Relaxed structures from a DFT study of aniline adsorbed on bare GaSb(110)

They can include metastable forms and reference structures, such as a clean host or a free molecule. Learned potentials proposed many of the starting structures, and made any amorphous part.

A slab (C6Ga30H7NSb30), relaxed in r2SCAN+rVV10 with the first 24 atoms held:
74
Lattice="12.9496 0 0 0 12.209 0 0 0 30" pbc="T T F"
Sb 2.157 4.775 5.002
Sb 6.475 4.777 5
Sb 10.793 4.775 5.002
Sb 2.159 10.876 5
Sb 6.475 10.875 5.001
Sb 10.791 10.876 5
Ga 0 3.484 5.759
Ga 4.317 3.487 5.758
Ga 8.633 3.487 5.758
Ga 0 9.585 5.756
Ga 4.316 9.586 5.758
Ga 8.633 9.586 5.758
Sb 0 1.48 7.437
Sb 4.318 1.482 7.436
Sb 8.632 1.482 7.436
Ga 2.156 6.043 7.356
Ga 6.475 6.041 7.355
Ga 10.794 6.043 7.356
Sb 0 7.59 7.443
Sb 4.316 7.584 7.438
Sb 8.634 7.584 7.438
Ga 2.16 12.147 7.351
Ga 6.475 12.145 7.352
Ga 10.789 12.147 7.351
Ga 4.317 3.024 9.593
Ga 8.634 3.03 9.591
Ga 12.946 3.031 9.589
Sb 2.157 4.568 9.58
Sb 6.475 4.569 9.582
Sb 10.791 4.578 9.591
Ga 0 9.146 9.595
Ga 8.634 9.141 9.589
Ga 4.316 9.157 9.567
Sb 2.156 10.691 9.587
Sb 6.48 10.688 9.589
Sb 10.79 10.69 9.593
Sb 0.015 1.475 11.738
Sb 4.317 1.453 11.737
Sb 8.617 1.478 11.746
Sb 4.318 7.625 11.7
Sb 8.627 7.59 11.744
Ga 2.182 6.062 11.783
Ga 6.453 6.062 11.787
Ga 10.794 6.059 11.813
Sb 0.009 7.595 11.751
Ga 10.79 12.163 11.825
Ga 2.159 12.11 11.851
Ga 6.474 12.111 11.852
Ga 4.325 3.462 13.399
Ga 8.646 3.489 13.415
Ga 12.929 3.481 13.408
Ga 0.006 9.603 13.437
Ga 8.617 9.591 13.432
Ga 4.295 9.364 13.681
Sb 2.165 4.756 14.129
Sb 6.47 4.776 14.143
Sb 10.793 4.792 14.177
Sb 6.448 10.847 14.192
Sb 2.167 10.869 14.196
Sb 10.782 10.879 14.171
H 3.636 7.147 14.953
H 5.189 7.503 15.332
N 4.252 7.9 15.273
H 1.786 7.742 16.228
C 3.802 8.411 16.536
C 2.461 8.286 16.881
H 5.729 9.191 17.078
C 4.687 9.094 17.362
C 2.005 8.851 18.063
H 0.96 8.753 18.332
C 4.219 9.656 18.542
C 2.88 9.54 18.894
H 4.908 10.189 19.186
H 2.52 9.983 19.814

A slab (C6Ga30H7NSb30), relaxed in r2SCAN+rVV10 with the first 24 atoms held:
74
Lattice="12.9496 0 0 0 12.209 0 0 0 30" pbc="T T F"
Sb 2.157 4.775 5.002
Sb 6.475 4.777 5
Sb 10.793 4.775 5.002
Sb 2.159 10.876 5
Sb 6.475 10.875 5.001
Sb 10.791 10.876 5
Ga 0 3.484 5.759
Ga 4.317 3.487 5.758
Ga 8.633 3.487 5.758
Ga 0 9.585 5.756
Ga 4.316 9.586 5.758
Ga 8.633 9.586 5.758
Sb 0 1.48 7.437
Sb 4.318 1.482 7.436
Sb 8.632 1.482 7.436
Ga 2.156 6.043 7.356
Ga 6.475 6.041 7.355
Ga 10.794 6.043 7.356
Sb 0 7.59 7.443
Sb 4.316 7.584 7.438
Sb 8.634 7.584 7.438
Ga 2.16 12.147 7.351
Ga 6.475 12.145 7.352
Ga 10.789 12.147 7.351
Ga -0.001 3.029 9.592
Ga 4.311 3.034 9.587
Ga 8.635 3.026 9.592
Sb 2.155 4.579 9.592
Sb 6.474 4.568 9.58
Sb 10.792 4.572 9.583
Ga 0.001 9.145 9.594
Ga 4.316 9.14 9.591
Ga 8.633 9.155 9.57
Sb 2.159 10.69 9.593
Sb 6.471 10.687 9.585
Sb 10.795 10.689 9.59
Sb 4.33 1.477 11.733
Sb 8.634 1.453 11.733
Sb 12.933 1.478 11.747
Sb 8.633 7.625 11.706
Sb 12.944 7.591 11.746
Ga 2.162 6.059 11.814
Ga 6.498 6.061 11.784
Ga 10.77 6.062 11.791
Sb 4.326 7.596 11.752
Ga 6.474 12.115 11.841
Ga 2.157 12.162 11.825
Ga 10.79 12.113 11.853
Ga 0.012 3.489 13.417
Ga 4.296 3.479 13.407
Ga 8.645 3.459 13.397
Ga 4.32 9.607 13.436
Ga 12.931 9.591 13.435
Ga 8.602 9.372 13.681
Sb 6.484 4.75 14.127
Sb 10.786 4.776 14.146
Sb 2.161 4.79 14.177
Sb 10.761 10.847 14.193
Sb 2.147 10.881 14.172
Sb 6.478 10.883 14.187
H 7.992 7.135 14.959
N 8.535 7.932 15.301
H 9.488 7.599 15.441
H 6.026 7.613 16.088
C 7.957 8.45 16.508
C 6.607 8.235 16.761
H 9.772 9.408 17.146
C 8.723 9.236 17.36
C 6.021 8.814 17.879
H 4.97 8.646 18.075
C 8.127 9.81 18.475
C 6.777 9.605 18.736
H 8.723 10.423 19.14
H 6.317 10.059 19.604

A slab (C6Ga30H7NSb30), relaxed in r2SCAN+rVV10 with the first 24 atoms held:
74
Lattice="12.9496 0 0 0 12.209 0 0 0 30" pbc="T T F"
Sb 2.157 4.775 5.002
Sb 6.475 4.777 5
Sb 10.793 4.775 5.002
Sb 2.159 10.876 5
Sb 6.475 10.875 5.001
Sb 10.791 10.876 5
Ga 0 3.484 5.759
Ga 4.317 3.487 5.758
Ga 8.633 3.487 5.758
Ga 0 9.585 5.756
Ga 4.316 9.586 5.758
Ga 8.633 9.586 5.758
Sb 0 1.48 7.437
Sb 4.318 1.482 7.436
Sb 8.632 1.482 7.436
Ga 2.156 6.043 7.356
Ga 6.475 6.041 7.355
Ga 10.794 6.043 7.356
Sb 0 7.59 7.443
Sb 4.316 7.584 7.438
Sb 8.634 7.584 7.438
Ga 2.16 12.147 7.351
Ga 6.475 12.145 7.352
Ga 10.789 12.147 7.351
Ga 0.001 3.029 9.591
Ga 4.315 3.03 9.591
Ga 8.633 3.021 9.595
Sb 2.157 4.576 9.591
Sb 6.475 4.567 9.581
Sb 10.791 4.567 9.58
Ga 0 9.146 9.594
Ga 4.315 9.142 9.589
Ga 8.633 9.158 9.566
Sb 2.159 10.691 9.593
Sb 6.47 10.689 9.589
Sb 10.794 10.692 9.589
Sb 4.332 1.477 11.745
Sb 8.632 1.453 11.742
Sb 12.931 1.474 11.744
Sb 4.323 7.591 11.744
Sb 8.632 7.626 11.696
Sb 12.941 7.593 11.747
Ga 2.156 6.059 11.812
Ga 6.497 6.062 11.783
Ga 10.767 6.062 11.783
Ga 2.158 12.163 11.826
Ga 6.475 12.11 11.855
Ga 10.788 12.107 11.859
Ga 0.018 3.484 13.412
Ga 4.3 3.486 13.414
Ga 8.629 3.465 13.402
Ga 4.329 9.594 13.432
Ga 12.939 9.597 13.436
Ga 8.637 9.356 13.686
Sb 6.477 4.774 14.138
Sb 10.786 4.766 14.134
Sb 2.157 4.794 14.177
Sb 2.161 10.878 14.169
Sb 6.495 10.853 14.197
Sb 10.773 10.854 14.203
H 9.411 7.225 15.027
H 7.782 7.324 15.132
N 8.642 7.864 15.246
H 10.907 8.206 16.589
C 8.767 8.379 16.579
H 6.651 8.654 16.823
C 10.03 8.534 17.137
C 7.631 8.784 17.269
C 10.154 9.105 18.396
C 7.765 9.354 18.528
H 11.137 9.226 18.832
C 9.024 9.52 19.092
H 6.881 9.669 19.066
H 9.125 9.968 20.072

A slab (C6Ga30H7NSb30), relaxed in r2SCAN+rVV10 with the first 24 atoms held:
74
Lattice="12.9496 0 0 0 12.209 0 0 0 30" pbc="T T F"
Sb 2.157 4.775 5.002
Sb 6.475 4.777 5
Sb 10.793 4.775 5.002
Sb 2.159 10.876 5
Sb 6.475 10.875 5.001
Sb 10.791 10.876 5
Ga 0 3.484 5.759
Ga 4.317 3.487 5.758
Ga 8.633 3.487 5.758
Ga 0 9.585 5.756
Ga 4.316 9.586 5.758
Ga 8.633 9.586 5.758
Sb 0 1.48 7.437
Sb 4.318 1.482 7.436
Sb 8.632 1.482 7.436
Ga 2.156 6.043 7.356
Ga 6.475 6.041 7.355
Ga 10.794 6.043 7.356
Sb 0 7.59 7.443
Sb 4.316 7.584 7.438
Sb 8.634 7.584 7.438
Ga 2.16 12.147 7.351
Ga 6.475 12.145 7.352
Ga 10.789 12.147 7.351
Ga -0.001 3.049 9.57
Ga 4.317 3.034 9.589
Ga 8.633 3.035 9.591
Sb 2.162 4.581 9.591
Sb 6.474 4.582 9.594
Sb 10.787 4.582 9.586
Ga 0.001 9.136 9.596
Ga 4.315 9.134 9.592
Ga 8.627 9.139 9.586
Sb 2.159 10.678 9.581
Sb 6.471 10.684 9.59
Sb 10.788 10.675 9.579
Sb 4.309 1.485 11.745
Sb 12.948 1.519 11.705
Sb 0 7.556 11.733
Sb 4.299 7.582 11.747
Sb 8.645 7.58 11.732
Sb 8.64 1.491 11.754
Ga 10.789 6.01 11.842
Ga 6.471 6.056 11.825
Ga 2.136 12.166 11.791
Ga 6.477 12.164 11.813
Ga 10.812 12.165 11.784
Ga 2.156 6.006 11.853
Ga 4.296 3.486 13.435
Ga 8.634 3.503 13.437
Ga 0.011 9.561 13.397
Ga 4.327 9.592 13.416
Ga 8.611 9.582 13.406
Ga 12.914 3.265 13.68
Sb 2.151 10.88 14.146
Sb 10.798 10.851 14.126
Sb 2.125 4.739 14.193
Sb 6.46 4.776 14.173
Sb 10.792 4.779 14.187
Sb 6.476 10.894 14.177
H 12.299 1.027 14.954
N 12.841 1.823 15.298
H 0.844 1.49 15.439
H 10.334 1.494 16.088
C 12.262 2.339 16.505
C 10.913 2.118 16.76
H 1.124 3.303 17.14
C 0.077 3.127 17.357
C 10.327 2.693 17.88
H 9.277 2.521 18.079
C 12.429 3.698 18.473
C 11.081 3.486 18.736
H 0.074 4.314 19.136
H 10.622 3.937 19.606

A slab (C6Ga30H7NSb30), relaxed in r2SCAN+rVV10 with the first 24 atoms held:
74
Lattice="12.9496 0 0 0 12.209 0 0 0 30" pbc="T T F"
Sb 2.157 4.775 5.002
Sb 6.475 4.777 5
Sb 10.793 4.775 5.002
Sb 2.159 10.876 5
Sb 6.475 10.875 5.001
Sb 10.791 10.876 5
Ga 0 3.484 5.759
Ga 4.317 3.487 5.758
Ga 8.633 3.487 5.758
Ga 0 9.585 5.756
Ga 4.316 9.586 5.758
Ga 8.633 9.586 5.758
Sb 0 1.48 7.437
Sb 4.318 1.482 7.436
Sb 8.632 1.482 7.436
Ga 2.156 6.043 7.356
Ga 6.475 6.041 7.355
Ga 10.794 6.043 7.356
Sb 0 7.59 7.443
Sb 4.316 7.584 7.438
Sb 8.634 7.584 7.438
Ga 2.16 12.147 7.351
Ga 6.475 12.145 7.352
Ga 10.789 12.147 7.351
Ga 0.002 3.02 9.598
Ga 4.312 3.005 9.622
Ga 8.627 3.017 9.592
Sb 2.162 4.557 9.572
Sb 6.471 4.555 9.572
Sb 10.784 4.554 9.58
Ga 0.006 9.163 9.579
Ga 4.321 9.152 9.577
Ga 8.64 9.165 9.574
Sb 2.169 10.703 9.596
Sb 6.473 10.701 9.595
Sb 10.797 10.703 9.589
Sb 12.946 7.542 11.675
Sb 4.33 7.557 11.69
Sb 8.64 7.599 11.706
Sb 0.018 1.481 11.768
Sb 4.311 1.54 11.84
Sb 8.623 1.482 11.76
Ga 2.17 6.022 11.788
Ga 6.503 6.043 11.769
Ga 10.781 6.033 11.792
Ga 2.185 12.15 11.85
Ga 6.442 12.167 11.838
Ga 10.793 12.162 11.83
Ga 0.035 3.512 13.419
Ga 8.65 3.509 13.414
Ga 4.308 9.528 13.385
Ga 12.881 9.507 13.359
Ga 8.612 9.577 13.409
Ga 4.339 3.436 13.72
Sb 6.533 4.864 14.131
Sb 2.101 10.732 14.122
Sb 10.813 4.786 14.164
Sb 2.148 4.859 14.165
Sb 6.443 10.843 14.169
Sb 10.781 10.849 14.166
H 3.774 0.554 15.222
H 5.666 2.064 15.748
C 3.6 1.449 15.807
C 4.659 2.332 16.047
H 1.526 1.006 16.084
C 2.335 1.696 16.305
C 4.429 3.443 16.877
C 2.097 2.83 17.093
H 5.241 4.122 17.104
H 0.072 2.598 17.192
C 3.173 3.692 17.385
N 0.852 3.082 17.604
H 0.65 4.023 17.895
H 2.999 4.565 18.004
